Calculated properties

When Li5CuO2(O2)3 in Amm2, no. 38 is calculated with GGA-PBE, the E_form is -1.09 eV per atom.
We ran r²SCAN+rVV10 on RbLaS2 in R-3m, no. 166 and found that its calculated smallest direct band-gap energy Eg,dir is 3.13 eV.
We ran r²SCAN+rVV10 on RbZn2(BO3)F2 in R32, no. 155 and found that its E_form is -2.38 eV per atom.
When RbAuBr6 in F-43m, no. 216 is calculated with HSE, the calculated smallest direct band-gap energy Eg,dir is 0.47 eV.